Computed values

## bare NiAl (110) substrate, N atom (bonded to 2 N, and to Ni of the surface) of intact adsorbed benzotriazole, coverage 1.08 per nm²
r2SCAN on r2SCAN+rVV10 geometries results
Bader charge of N (ground state): -0.19 e
Bader charge of N (with the core hole, counting its charge): -0.53 e
adsorbate's gain of Bader electrons with the core hole (which overstates the charge transfer): 1.11

## adsorbate-free (111) surface of CoSi$_{2}$ with Si/Co/Si as its top three atomic layers, N atom (bonded to 2 C and Ta; N-C 1.46 Å, N-Ta 2.04 Å; one of 3 alike) of intact adsorbed Ta(NMe2)5, coverage 0.91 per nm²
r2SCAN on r2SCAN+rVV10 geometries results
remark: at best metastable, as a reacted form is lower
Bader charge of N (ground state): -1.24 e
range of the initial-state N 1s shifts over the like atoms (highest less lowest): 0.33 eV

## β-trisilicon tetranitride, O–Ge complex (O$_{i}$–Ge$_{Si}$), charge 0, atom: N with 1 O at 1.51 Å, 2 Si at 1.77 to 1.83 Å and 1 Ge at 1.88 Å, 1.5 Å from the defect
r²SCAN results
Bader charge of N (ground state): -1.40 e
change in the Bader charge of N (from the perfect crystal): 0.93 e

## bare Mo(110), N atom (in H3N2; bonded to H and N, and to 2 Mo of the surface) of the adsorbed product of the step N2H4 → NHNH2* + H* (N2H4 dissociates at a bond to H), coverage 0.89 per nm²
r2SCAN on r2SCAN+rVV10 geometries results
remark: the product may have lower forms
Bader charge of N (ground state): -0.92 e
Bader charge of N (with the core hole, counting its charge): -0.93 e
adsorbate's gain of Bader electrons with the core hole (which overstates the charge transfer): 0.58

## sinoite (disilicon dinitride oxide), oxygen divacancy (VO–VO), charge -2
r²SCAN results
remark: the vacancy's electrons may be shared out unevenly
Bader charge of N (one atom 2.6 Å from the defect's centre): -2.32 e
Bader charge of N (one atom 2.7 Å from the defect's centre): -2.32 e
Bader charge of N (mean over 2 atoms 3.1 Å from the defect's centre): -2.30 e
Bader charge of N (mean over 2 atoms 3.5 Å from the defect's centre): -2.29 e
Bader charge of N (mean over 2 atoms 3.7 Å from the defect's centre): -2.30 e
Bader charge of Si (one atom 3.8 Å from the defect's centre): 3.12 e

## wurtzite gallium mononitride, vacancy–B complex (VGa–BGa), charge -3
r²SCAN results
Bader charge of N (one atom 1.1 Å from the defect's centre): -1.80 e
Bader charge of N (mean over 2 atoms 2.3 Å from the defect's centre): -1.71 e
Bader charge of Ga (mean over 4 atoms 2.6 Å from the defect's centre): 1.60 e
Bader charge of N (mean over 2 atoms 2.7 Å from the defect's centre): -1.58 e
Bader charge of N (one atom 3.2 Å from the defect's centre): -1.70 e
Bader charge of Ga (mean over 3 atoms 3.5 Å from the defect's centre): 1.60 e

## dimerized Si(100) (2×1) fully covered by NH$_{2}$/H pairs, one per dimer, with the NH$_{2}$ groups in line along one side of the row, surface N atom (bonded to H and Si, and to Hf of the adsorbate; level with the adsorbate-free surface's top heavy atom) beside the adsorbed product of the step N-H* + HfCl4 → N-HfCl3* + HCl, coverage 0.85 per nm²
r2SCAN on r2SCAN+rVV10 geometries results
remark: the product may have lower forms
Bader charge of N (ground state): -1.76 e
Bader charge of N (with the core hole, counting its charge): -1.46 e

## SiO$_{2}$(101) (α-cristobalite, single SiOH: 4.9 nm⁻²), N atom (in C6H20GeHfN3O3; bonded to 2 C and Hf; one of 3 alike) of the adsorbed product of the step Ge-O-H* + Hf(NMe2)4 → Ge-O-Hf(NMe2)3* + HNMe2 (earlier: GeCl4 binds at O-H and loses Cl as HCl, then H2O replaces the grafted group's Cl with OH, releasing HCl (three times)), coverage 0.61 per nm²
r2SCAN on r2SCAN+rVV10 geometries results
remark: the product may have lower forms
Bader charge of N (ground state): -1.30 e
Bader charge of N (with the core hole, counting its charge): -1.20 e
adsorbate's gain of Bader electrons with the core hole (which overstates the charge transfer): 0.08
range of the initial-state N 1s shifts over the like atoms (highest less lowest): 0.12 eV

## hydroxyl-covered monoclinic HfO$_{2}$($\bar{1}$11) with OH densities of 2.3 nm⁻² (terminal) and 2.3 nm⁻² (bridging), N atom (bonded to 2 C and Hf; one of 2 alike) of intact adsorbed Hf(NMe2)4, coverage 0.76 per nm²
r2SCAN on r2SCAN+rVV10 geometries results
remark: at best metastable, as a reacted form is lower
Bader charge of N (ground state): -1.28 e
Bader charge of N (with the core hole, counting its charge): -1.20 e
adsorbate's gain of Bader electrons with the core hole (which overstates the charge transfer): 0.20
range of the initial-state N 1s shifts over the like atoms (highest less lowest): 0.26 eV

## bare Ru(0001), N atom (bonded to 2 C and Hf) of intact adsorbed Hf(NMe2)4, coverage 0.99 per nm²
r2SCAN on r2SCAN+rVV10 geometries results
remark: the hole is probably overscreened in this small cell; a charge-transfer final state, so the main line may lie higher
Bader charge of N (with the core hole, counting its charge): -1.19 e
adsorbate's gain of Bader electrons with the core hole (which overstates the charge transfer): 0.72

## bare AlN(10-10), surface N atom (bonded to H and 3 Al; level with the adsorbate-free surface's top heavy atom) beside reacted HBr (split into Br (on Al) and H (on N)), coverage 1.08 per nm²
r2SCAN on r2SCAN+rVV10 geometries results
remark: other products may be lower
Bader charge of N (ground state): -2.04 e
Bader charge of N (with the core hole, counting its charge): -1.61 e

## bare Ir(111), N atom (in C2H6N; bonded to 2 C, and to 2 Ir of the surface) of the adsorbed product of the step Hf(NMe2)4 → Hf(NMe2)3* + NMe2*, coverage 0.98 per nm²
r2SCAN on r2SCAN+rVV10 geometries results
remark: the product may have lower forms
Bader charge of N (ground state): -1.02 e
Bader charge of N (with the core hole, counting its charge): -1.09 e
adsorbate's gain of Bader electrons with the core hole (which overstates the charge transfer): 0.77

## bare (001) surface of C54-TiSi$_{2}$, N atom (bonded to 2 C and Si, and to Ti of the surface) of intact adsorbed SiMe2(NMe2)2, coverage 0.64 per nm²
r2SCAN on r2SCAN+rVV10 geometries results
remark: the thin slab distorts; the surface is metastable, as it has a lower form; the hole is probably overscreened in this small cell
Bader charge of N (with the core hole, counting its charge): -1.30 e
adsorbate's gain of Bader electrons with the core hole (which overstates the charge transfer): 0.31

## bare (010) surface of NiSi (space group Pnma, b < a and b < c), N atom (bonded to 2 C, and to Si of the surface) of intact adsorbed pyridine, coverage 0.89 per nm²
r2SCAN on r2SCAN+rVV10 geometries results
remark: the thin slab distorts; the surface is metastable, as it has a lower form
Bader charge of N (ground state): -1.51 e
Bader charge of N (with the core hole, counting its charge): -1.35 e
adsorbate's gain of Bader electrons with the core hole (which overstates the charge transfer): 0.69

## 4H-SiC(0001) surface functionalized with one OH at each top-layer Si site, N atom (in C5H9N2, which has no bond to the surface; bonded to 3 C; one of 2 alike) of reacted 1,3-dimethylimidazol-2-ylidene (turned into C5H9N2 (with H from the slab, with no bond to the surface)), coverage 1.02 per nm²
r2SCAN on r2SCAN+rVV10 geometries results
remark: an idealized termination; other products may be lower; less sure, as electrons probably drifted into a level that the hole pulls down
Bader charge of N (with the core hole, counting its charge): -1.21 e
adsorbate's gain of Bader electrons with the core hole (which overstates the charge transfer): 0.12

## pristine am-InGaZnO$_{4}$ surface, N atom (in C8H24N4Ta; bonded to 2 C and Ta; N-C 1.45 Å, N-Ta 2.05 Å) of the adsorbed product of the step Ta(NMe2)5 → Ta(NMe2)4* + NMe2*, coverage 0.86 per nm²
r2SCAN on r2SCAN+rVV10 geometries results
remark: one small patch, and a learned potential made the glass; the product may have lower forms
Bader charge of N (ground state): -1.27 e
Bader charge of N (with the core hole, counting its charge): -1.20 e
adsorbate's gain of Bader electrons with the core hole (which overstates the charge transfer): 0.24

## (010)-oriented monoclinic HfO$_{2}$ between two (001)-oriented TiN electrodes with O added at an areal density of 3.7 nm⁻², N atom (bonded to 1 N at 1.32 Å and 3 Ti at 1.93 to 2.00 Å; 2.5 Å from the defect's centre; 0.3 Å into the electrode from the electrode's outer plane) at interstitial O (2.3 Å into the electrode from the electrode's outer plane) in a stack
r²SCAN results
remark: one small model of the interface; includes a wider rearrangement of the stack; atoms move off their sites
Bader charge of N (ground state): -0.87 e

## TaN(001)/a-SiO$_{2}$/TaN(001) MIM structure with 4.0 added oxygen atoms per nm², N atom (bonded to 5 Ta at 2.14 to 2.30 Å; in the electrode's outer plane) in a stack
r²SCAN results
remark: one small model of the interface
Bader charge of N (ground state): -1.75 e

## TiN(111), with a full layer of O in the places of the next N, and H on one O in three, N atom (in C6H16N, which has no bond to the surface; bonded to H and 3 C; donating an H bond to O) of reacted NEt3 (turned into C6H16N (with H from the slab, with no bond to the surface)), coverage 1.08 per nm²
r2SCAN on r2SCAN+rVV10 geometries results
remark: an idealized termination; other products may be lower; the hole is probably overscreened in this small cell; a charge-transfer final state, so the main line may lie higher
Bader charge of N (with the core hole, counting its charge): -1.16 e
adsorbate's gain of Bader electrons with the core hole (which overstates the charge transfer): 0.49

## IrAl [Pm$\bar{3}$m], N interstitial migration, at the highest saddle for diffusion in three dimensions, N next to 2 Al and 3 Ir
r²SCAN results
remark: the real crystal is probably full of vacancies, unlike this ideal one
Bader charge of N: -1.66 e
Bader volume of N: 9.9 Å³

## TiN(111)/o-Hf$_{0.5}$Zr$_{0.5}$O$_{2}$/TiN(111) capacitor with 5.6 excess O atoms/nm², N atom (bonded to 5 Ti at 2.00 to 2.15 Å; 2.1 Å from the defect's centre; 1.1 Å into the electrode from the electrode's outer plane that the polarization points towards) (the lower in binding energy of 2 such) at a Ti vacancy (in the electrode's outer plane that the polarization points towards) in a stack
r²SCAN results
remark: one small model of the interface; the oxide has a head-to-head domain wall
Bader charge of N (ground state): -1.74 e

## bare monoclinic ZrO2(-111), N atom (bonded to 2 C and Si, and to Zr of the surface) of intact adsorbed SiMe3(NMe2), coverage 0.75 per nm²
r2SCAN on r2SCAN+rVV10 geometries results
Bader charge of N (ground state): -1.48 e
Bader charge of N (with the core hole, counting its charge): -1.31 e
adsorbate's gain of Bader electrons with the core hole (which overstates the charge transfer): 0.14